DFT results

an O vacancy near the interface of SiO2 on the polar faces of 4H-SiC, 0.9 Å into the amorphous SiO2 from interface 1, the Si face, (0001), of 4H-SiC against SiO2, total charge 0, reaction: Si-Si + H2 → Si-H + H-Si by r²SCAN (remark: one path at one site in one model; may include a change elsewhere in the stack; not checked against measurements) → energy of the initial state relative to the neutral site alone and H2 in the gas 0.79 eV, energy of the transition state relative to the neutral site alone and H2 in the gas 2.25 eV, energy of the final state relative to the neutral site alone and H2 in the gas -0.07 eV
a regular Al-O bond near the interface of Al2O3 on cation-terminated In0.5Ga0.5As(001), 1.3 Å into the amorphous Al2O3 from interface 1, the upper cation-terminated (001) face of In0.5Ga0.5As against Al2O3, total charge 0, reaction: among the atoms of Al-O + H2, a step that breaks Ga-O, O-Al, O-Al and H-H and forms Ga-H, In-O and O-H by r²SCAN (remark: one path at one site in one model; the start differs between HSE06 and r2SCAN; not checked against measurements) → energy of the initial state relative to the neutral site alone and H2 in the gas 0.47 eV
a regular Al-O bond near the interface of amorphous Al2O3 on amorphous In3GaZn2O8, 0.0 Å into the amorphous Al2O3 from interface 1, total charge 0, reaction: among the atoms of Al-O + H2, a step that breaks In-O, In-O, Zn-O, O-Al, O-Al, Al-O and H-H and forms Ga-H, Ga-O, In-H, Zn-O, Zn-O, O-Al, O-H and Al-O by HISS (remark: one path at one site in one model; may include a change elsewhere in the stack; not checked against measurements) → energy of the initial state relative to the neutral site alone and H2 in the gas 0.72 eV, energy of the final state relative to the neutral site alone and H2 in the gas 1.26 eV
an O vacancy near the interface of SiO2 on Si0.75Ge0.25(001) strained to Si, 2.0 Å into the amorphous SiO2 from interface 1, total charge 0, reaction: Si-Si + H2 → Si-H + H-Si by HISS (remark: one path at one site in one model; may include a change elsewhere in the stack; the reactants have a lower arrangement; not checked against measurements) → energy of the initial state relative to the neutral site alone and H2 in the gas 0.23 eV
V_O near the Al₂O₃/GaAs(001) interface (Ga-terminated GaAs), 0.1 Å into the amorphous Al2O3 from interface 1, the upper cation-terminated (001) face of GaAs against Al2O3, total charge 0, reaction: the O vacancy + H2 → 2 H on its cations by r²SCAN (remark: one path at one site in one model; not checked against measurements) → energy of the initial state relative to the neutral site alone and H2 in the gas 0.53 eV, energy of the transition state relative to the neutral site alone and H2 in the gas 0.80 eV, energy of the final state relative to the neutral site alone and H2 in the gas -0.59 eV
regular network Si-O bond near the interface of a-InGaZnO₄ with an a-SiO₂ overlayer, 0.1 Å into the amorphous InGaZnO4 from interface 2, total charge 0, reaction: Si-O + H2 → Si-H + H-O by HSE (remark: one path at one site in one model; an end point may not be fully relaxed; the path dips below its start; not checked against measurements) → energy of the initial state relative to the neutral site alone and H2 in the gas 0.33 eV
regular network Hf-O bond near the interface of a-In₃GaZn₂O₈ with an a-HfO₂ overlayer, 0.8 Å into the amorphous HfO2 from interface 1, total charge 0, reaction: Hf-O + H2 → Hf-H + H-O by r²SCAN (remark: one path at one site in one model; not checked against measurements) → energy of the initial state relative to the neutral site alone and H2 in the gas 1.00 eV, energy of the transition state relative to the neutral site alone and H2 in the gas 1.54 eV, energy of the final state relative to the neutral site alone and H2 in the gas 1.10 eV
non-defective Al–O bond near the a-Al₂O₃/In₂O₃(001) (bixbyite) interface, 0.4 Å into the amorphous Al2O3 from interface 1, total charge 0, reaction: Al-O + H2 → Al-H + H-O by RPBE (remark: one path at one site in one model; the bonds that change differ from those named; not checked against measurements) → energy of the initial state relative to the neutral site alone and H2 in the gas 1.48 eV, energy of the transition state relative to the neutral site alone and H2 in the gas 2.57 eV, energy of the final state relative to the neutral site alone and H2 in the gas 2.42 eV